First-principles data

| crystal | symmetry | case | experiment | functional | remark | result |
|---|---|---|---|---|---|---|
| fluorite calcium fluoride(311) slab | - | slab thickness = 11.5 Å | CaF2 (Fm-3m): ionisation energy = 11.96 eV (printed as work function, Fermi energy plus half the gap) | WC | - | ionization potential 7.30 eV |
| Sc$_3$Ir$_2$Zn(110) slab | P4/mmm, #123 | slab thickness = 6.7 Å | - | SG4 | doubtful: it includes the strain energy of another functional's geometry | E$_{surf}$ 1.77 J/m2 |